Relaxed structures from a DFT study of the 180° domain wall on (010) in polar orthorhombic (Pca21) Hf0.806Ce0.194O2

They can include metastable forms and reference structures, such as a clean host or a free molecule. Learned potentials proposed many of the starting structures, and made any amorphous part.

The alloy with the wall at one place (Ce14Hf58O144), relaxed in r2SCAN+rVV10:
216
Lattice="5.1404 5.2909 0 -5.1404 5.2909 0 -0.3905 -0.1709 46.083" pbc="T T T"
O -1.316 1.478 0.175
O 1.296 6.48 0.175
O -3.784 6.55 0.176
O -1.232 6.749 0.189
Hf -0.011 2.819 1.124
Hf -2.505 5.123 1.151
Hf 2.533 5.142 1.187
Hf 0.05 8.071 1.189
O -1.632 3.45 2.237
O -4.05 4.335 2.311
O 0.969 4.375 2.376
O -1.486 8.953 2.376
O 0.666 1.761 2.693
O -1.767 6.071 2.753
O 3.126 6.168 2.791
O 0.687 7.129 2.818
Ce 4.918 5.263 3.825
Hf 2.419 7.892 3.818
Ce 2.34 2.632 3.867
Hf -0.129 5.407 3.869
O -1.406 4.075 4.89
O 1.186 6.393 5.109
O -1.3 6.788 5.123
O 1.158 9.008 5.141
O -1.482 1.572 5.167
O -4.014 6.454 5.166
O 1.083 3.889 5.306
O 3.7 4.083 5.363
Hf -0.088 2.493 6.38
Ce -2.558 5.249 6.411
Hf 2.455 5.428 6.397
Hf -0.067 7.842 6.387
O 1.68 7.22 7.415
O 1.553 1.91 7.53
O -0.795 6.142 7.499
O 4.199 6.06 7.462
O -1.094 3.536 7.854
O 1.609 4.541 8.039
O -0.987 8.71 8.025
O -3.641 4.467 8.094
Hf 2.442 2.812 9.047
Hf -2.752 2.775 9.08
Hf -0.124 5.112 9.058
Hf 4.944 5.135 9.076
O -1.444 1.467 10.083
O 1.123 6.454 10.074
O -1.468 6.729 10.098
O -4.036 6.433 10.161
O 1.127 3.788 10.407
O -1.439 4.088 10.37
O 3.681 4.128 10.417
O 1.114 9.045 10.443
Hf -0.141 2.471 11.419
Hf -2.712 5.407 11.407
Hf 2.365 5.405 11.429
Hf -0.204 7.74 11.427
O -1.187 6.118 12.594
O 3.871 6.297 12.581
O 1.26 6.881 12.6
O 1.394 1.679 12.668
O -3.439 4.334 12.941
O -0.759 3.525 13.005
O 1.724 4.426 13.032
O -0.974 8.727 12.968
Ce -2.517 2.578 14.069
Hf 0.028 5.227 14.075
Ce -5.082 5.254 14.081
Hf -2.562 7.967 14.107
O 1.218 3.68 15.292
O -1.217 6.806 15.256
O 3.749 4.118 15.351
O -1.282 4.21 15.404
O 1.283 6.32 15.383
O 1.223 8.986 15.421
O -3.776 6.473 15.492
O -1.271 1.414 15.586
Hf -0.054 2.751 16.613
Hf -2.72 5.084 16.615
Hf 2.505 5.158 16.585
Hf -0.184 8.012 16.592
O 0.838 4.45 17.587
O -4.442 4.542 17.656
O -1.832 8.676 17.671
O -1.744 3.458 17.784
O -1.926 6.159 18.109
O 0.822 7.157 18.126
O 0.672 1.879 18.291
O 3.284 6.033 18.257
Ce -0.168 5.324 19.217
Hf -0.111 0.111 19.283
Hf 2.479 7.701 19.297
Hf -2.689 7.773 19.287
O 3.735 4.048 20.265
O 1.144 9.072 20.268
O 1.187 3.733 20.383
O -1.477 3.942 20.438
O -1.456 6.709 20.637
O -1.415 1.35 20.683
O -4 6.415 20.667
O 1.195 6.474 20.7
Hf -0.107 8.038 21.63
Hf -0.179 2.712 21.681
Hf -2.797 5.018 21.667
Hf 2.468 5.05 21.653
O -4.497 4.466 22.704
O -1.777 8.693 22.657
O -1.871 3.375 22.847
O 0.837 4.272 22.77
O -2.074 6.019 23.24
O 0.367 1.73 23.347
O 0.614 7.141 23.307
O 3.064 5.922 23.401
Ce 2.255 2.507 24.304
Hf -0.269 0.033 24.385
Ce -0.284 5.306 24.367
Hf 2.337 7.669 24.425
O 0.985 9.045 25.384
O -1.638 3.901 25.539
O 3.614 4.056 25.49
O 0.977 3.753 25.559
O -1.548 1.337 25.78
O -4.198 6.373 25.795
O 1.076 6.475 25.841
O -1.564 6.583 25.866
Hf -0.324 2.671 26.835
Hf -2.938 5.025 26.778
Hf 2.336 5.055 26.821
Hf -0.292 8.025 26.794
O 0.606 4.391 27.808
O -2.078 8.578 27.842
O 0.423 9.786 27.796
O -2.002 3.394 27.975
O -2.349 6 28.435
O 0.496 7.166 28.448
O 3.037 5.975 28.473
O 0.359 1.859 28.561
Ce -0.442 5.252 29.402
Hf -0.32 0.061 29.532
Hf 2.183 2.427 29.484
Hf 2.249 7.647 29.537
O 0.978 9.122 30.442
O 3.463 4.019 30.464
O 0.951 3.677 30.648
O -1.674 3.867 30.655
O -1.77 6.571 30.822
O 0.995 6.379 30.867
O 3.502 6.582 30.917
O 0.879 1.091 30.959
Hf -0.383 2.663 31.93
Hf -2.955 4.994 31.9
Hf 2.197 5.023 31.895
Ce -0.357 7.925 31.936
O 2.927 3.329 32.878
O -2.218 3.225 32.964
O 0.414 4.398 33.014
O -4.657 4.486 33.03
O -2.043 5.899 33.505
O 0.225 1.749 33.641
O 2.912 5.841 33.653
O 0.428 7.047 33.72
Ce -2.998 7.667 34.626
Hf 2.221 7.653 34.638
Hf -0.412 0.016 34.667
Hf -0.384 5.303 34.664
O -1.699 3.945 35.661
O 3.551 3.915 35.705
O 0.93 9.002 35.693
O 0.787 3.756 35.754
O -1.641 1.344 35.976
O 0.863 6.427 36
O -4.283 6.305 36.076
O -1.644 6.489 36.134
Hf -2.953 4.952 37.044
Hf -0.342 7.949 37.027
Hf -0.436 2.641 37.075
Ce 2.134 5.069 37.155
O -2.264 3.141 38.04
O -2.113 8.447 38.132
O 0.366 9.671 38.09
O 0.235 4.315 38.166
O 0.405 1.738 38.707
O 0.496 6.943 38.669
O -2.225 5.795 38.797
O 3.053 5.883 38.91
Hf -2.959 7.602 39.723
Hf -0.322 -0.022 39.771
Hf -0.388 5.329 39.765
Hf 2.24 7.604 39.806
O -1.572 3.818 40.7
O 0.909 8.946 40.714
O 0.975 3.721 40.781
O 3.523 3.929 40.814
O -4.258 6.402 41.065
O 0.918 6.355 41.149
O -1.613 6.635 41.062
O -1.657 1.251 41.265
Hf -0.325 2.661 42.111
Hf 2.199 4.955 42.113
Hf -0.366 7.926 42.117
Ce -2.897 5.014 42.189
O 0.345 4.428 43.141
O 0.384 9.602 43.093
O -2.129 8.546 43.238
O -2.077 3.151 43.251
O 0.55 1.74 43.722
O 2.746 5.855 43.875
O 0.346 7.091 43.872
O -2.106 5.898 43.962
Ce -0.443 -0.046 44.818
Hf -0.323 5.302 44.863
Hf -2.909 7.612 44.915
Hf 2.162 7.609 44.859
O 0.894 3.708 45.883
O -1.637 3.942 45.873
O 0.94 8.928 45.938
O 3.41 3.846 46.002

The alloy with the wall at one place (Ce14Hf58O144), relaxed in r2SCAN+rVV10:
216
Lattice="5.1404 5.2909 0 -5.1404 5.2909 0 -0.3905 -0.1709 46.083" pbc="T T T"
O -1.286 1.476 0.164
O -3.752 6.54 0.165
O 1.326 6.473 0.165
O -1.204 6.742 0.187
Hf 0.013 2.812 1.117
Hf -2.485 5.114 1.149
Hf 2.554 5.133 1.179
Hf 0.071 8.064 1.184
O -1.589 3.456 2.25
O -4.006 4.295 2.338
O 0.995 4.359 2.377
O -1.463 8.952 2.375
O 0.682 1.733 2.674
O -1.766 6.069 2.75
O 3.133 6.176 2.773
O 0.686 7.099 2.805
Ce 4.911 5.253 3.818
Hf 2.4 7.894 3.796
Ce 2.334 2.627 3.859
Hf -0.14 5.385 3.864
O -1.424 4.064 4.907
O 1.161 6.388 5.101
O -1.321 6.777 5.113
O 1.135 9.002 5.137
O 1.102 1.161 5.153
O -1.508 1.561 5.152
O 1.063 3.884 5.295
O 3.68 4.075 5.363
Hf -0.126 2.492 6.363
Ce -2.593 5.247 6.406
Hf 2.428 5.427 6.391
Hf -0.095 7.832 6.38
O 4.187 6.04 7.439
O 1.667 7.229 7.394
O 1.539 1.923 7.495
O -0.805 6.117 7.47
O -1.129 3.514 7.864
O 1.574 4.548 8.049
O -1.026 8.684 8.039
O -3.681 4.472 8.105
Hf 2.369 2.818 9.042
Hf -0.192 5.09 9.055
Hf 4.877 5.11 9.077
Hf 2.317 8.069 9.087
O 1.035 6.481 10.015
O -1.549 6.693 10.044
O 1.03 1.171 10.105
O 3.61 6.708 10.054
O 1.067 3.827 10.433
O -1.498 4.029 10.387
O 3.62 4.082 10.452
O 1.05 9.098 10.469
Hf -0.195 2.437 11.384
Hf -2.765 5.43 11.376
Hf 2.285 5.427 11.408
Hf -0.282 7.712 11.385
O -1.002 5.954 12.413
O 1.406 7.082 12.394
O 1.512 1.797 12.514
O 3.924 6.184 12.488
O -3.435 4.473 13.026
O -0.74 3.392 13.09
O -1.032 8.583 13.053
O 1.698 4.553 13.157
Ce -2.654 2.657 14.05
Hf -0.171 5.117 14.135
Ce -0.157 10.39 14.079
Hf 2.354 2.757 14.16
O -1.443 6.672 15.071
O -3.964 6.496 15.218
O -1.426 1.356 15.337
O 1.091 6.38 15.263
O 1.098 3.789 15.525
O -1.413 4.071 15.511
O 3.631 3.918 15.591
O 1.113 9.102 15.609
Hf -2.763 5.359 16.524
Hf -0.189 7.696 16.509
Hf -0.114 2.411 16.58
Hf 2.43 5.361 16.556
O -1.034 5.993 17.461
O 1.609 1.799 17.612
O 4.228 5.899 17.594
O 1.539 7.01 17.69
O -1.006 3.247 18.166
O 1.787 4.376 18.185
O -3.453 4.463 18.237
O -0.844 8.519 18.266
Ce -0.1 5.112 19.173
Hf -0.138 10.318 19.231
Hf -2.738 2.726 19.259
Hf 2.452 2.681 19.25
O -1.409 1.358 20.266
O -3.994 6.372 20.27
O 1.211 6.474 20.403
O -1.452 6.693 20.351
O 1.144 3.663 20.574
O -1.49 3.978 20.648
O 3.698 4.044 20.587
O 1.113 9.043 20.611
Hf -0.195 2.405 21.615
Hf -2.77 5.33 21.622
Hf 2.467 5.354 21.64
Hf -0.137 7.725 21.648
O 1.206 1.465 22.831
O -1.296 6.261 22.803
O 3.896 6.108 22.855
O 1.356 6.909 22.903
O 1.646 4.231 23.068
O -0.974 3.352 23.2
O -0.774 8.813 23.177
O -3.405 4.347 23.26
Hf -5.085 5.182 24.234
Hf -2.579 2.595 24.333
Ce 0.026 5.19 24.3
Ce -2.535 7.828 24.26
O 3.859 4.179 25.539
O 1.205 8.927 25.536
O -1.303 1.439 25.577
O 1.217 3.654 25.574
O -1.417 4.034 25.609
O -3.936 6.319 25.634
O 1.342 6.404 25.641
O -1.295 6.656 25.732
Hf -0.156 2.662 26.79
Hf -2.768 5.066 26.778
Hf 2.529 5.117 26.777
Hf -0.136 8.034 26.827
O 0.84 4.402 27.796
O -4.481 4.507 27.838
O -1.851 8.644 27.858
O -1.756 3.441 28.011
O -2.056 6.092 28.343
O 3.301 6.053 28.387
O 0.765 7.131 28.37
O 0.613 1.845 28.492
Ce -0.258 5.236 29.365
Hf -2.771 7.751 29.45
Hf -0.144 0.08 29.514
Hf 2.437 7.676 29.513
O -3.996 3.825 30.436
O 3.627 4.052 30.455
O 1.118 3.675 30.636
O -1.504 3.895 30.658
O 1.158 6.383 30.836
O -1.61 6.586 30.782
O -1.478 1.316 30.885
O -4.103 6.386 30.94
Hf -0.227 2.674 31.918
Hf -2.801 5.004 31.884
Hf 2.351 5.034 31.878
Ce -0.204 7.926 31.915
O -2.049 8.634 32.871
O -2.058 3.236 32.959
O 0.576 4.397 33.01
O -4.499 4.485 33.023
O -1.893 5.916 33.481
O 0.373 1.745 33.621
O 3.061 5.857 33.63
O 0.577 7.042 33.698
Hf -0.279 0.016 34.648
Hf -0.254 5.308 34.648
Ce -2.869 7.68 34.607
Hf 2.352 7.663 34.62
O 0.908 3.759 35.743
O -1.578 3.955 35.651
O 1.05 9.002 35.682
O -1.469 9.215 35.694
O -1.521 1.35 35.96
O 0.981 6.431 35.987
O -4.162 6.31 36.061
O -1.526 6.497 36.117
Hf -2.842 4.957 37.028
Hf -0.231 7.953 37.014
Hf -0.325 2.648 37.06
Ce 2.246 5.072 37.14
O -2.16 3.142 38.028
O -4.669 4.386 38.079
O -2.008 8.45 38.125
O 0.342 4.32 38.157
O 0.497 1.738 38.695
O 0.588 6.947 38.66
O -2.13 5.801 38.782
O 3.141 5.886 38.905
Hf -2.874 7.607 39.71
Hf -0.235 -0.024 39.757
Hf -0.303 5.329 39.752
Hf 2.324 7.608 39.792
O -1.495 3.822 40.69
O 0.986 8.945 40.708
O 1.053 3.718 40.775
O 3.601 3.934 40.809
O -4.182 6.402 41.053
O 0.991 6.357 41.14
O -1.539 6.636 41.053
O -1.585 1.254 41.259
Hf -0.256 2.661 42.102
Hf 2.267 4.956 42.102
Hf -0.297 7.927 42.108
Ce -2.827 5.012 42.178
O -4.68 4.301 43.098
O 0.408 4.427 43.135
O -2.012 3.151 43.248
O -2.064 8.55 43.237
O 0.603 1.734 43.712
O 2.797 5.86 43.864
O 0.395 7.083 43.864
O -2.056 5.9 43.954
Ce -0.405 -0.053 44.806
Hf 2.202 7.611 44.849
Hf -0.283 5.293 44.854
Hf -2.868 7.608 44.906
O 0.924 3.697 45.877
O -1.609 3.941 45.872
O 0.97 8.92 45.943
O 3.441 3.843 45.998
